formula, case, functional, remark, result
"antipolar ZrO2, orthorhombic, SG 61 (Pbca)", "clamped to the polar phase's (011) plane at -1% biaxial strain, in its own lowest orientation", r2SCAN+rVV10, -, mean atomic charge of Zr from Bader analysis 2.69 e; mean atomic charge of O from Bader analysis -1.34 e
t-ZrO2 (space group P42/nmc) with 3.12% of the anion sites occupied by Se, "stress-free, Zr32O62Se2 cell", r2SCAN+rVV10, "the tetragonal cell is distorted, and is tetragonal only on average", mean atomic charge of Zr from Bader analysis 2.66 e; mean atomic charge of O from Bader analysis -1.34 e; mean atomic charge of Se from Bader analysis -1.00 e